Computed values

HfO2 (hafnium(IV) oxide) [Pca21, #29], H-Mg pair (H_{i}–Mg_{Hf}), charge 0, spin 1/2, about C1 symmetry, nucleus: Hf with 7 O at 2.02 to 2.24 Å, 2.24 Å from the atom with the most spin / DD-PBE0 on HSE06 geometries (remark: this charge is never the stable one; the electron may be partly the host's own; the isotropic part lacks core polarization) / ¹⁷⁷Hf Fermi contact hyperfine interaction: -15.6 MHz / dipolar ¹⁷⁷Hf hyperfine coupling constant T (A∥ = a_iso + 2T): 0.32 MHz